DFT results

We ran HSE on As2Te2Se (R-3m, rhombohedral) and found that its computed minimum vertical gap between the valence and conduction bands is 0.90 eV. We ran r²SCAN on BiLa2O5 (P2_1/c, monoclinic) and found that its daylight transmittance at a film thickness of 10 nm is 81 %, its LSPR quality factor −ε′/ε″ (λ = 633 nm) is 0.00, its reflectance (633 nm) is 15 %, its reflectance difference between polarizations at 633 nm is 3 points and its redness minus yellowness (a* − b*) is -4.2. We ran r²SCAN on GaPdSc (Pnma, orthorhombic) and found that its electrical resistivity of a square nanowire 8 nm wide at 300 K (r2SCAN, with any SOC correction) is 42.6 micro-ohm cm, its Drude relaxation time at 300 K (r2SCAN, with any spin-orbit correction) is 5.8 fs, its phonon-limited resistivity at 77 K from the Ziman formula (r2SCAN, including any spin-orbit correction) is 8.18 micro-ohm cm, its Drude plasma frequency from r2SCAN, SOC-corrected where applicable is 4.65 eV, its temperature coefficient of the phonon-limited resistivity at 300 K is 0.346 % per K and its maximum-to-minimum directional resistivity ratio from r2SCAN with any spin-orbit coupling correction is 1.39. We ran r2SCAN+rVV10 on InAs2Te (P4/mmm, tetragonal) and found that its net spin moment is 0.00 μB per atom.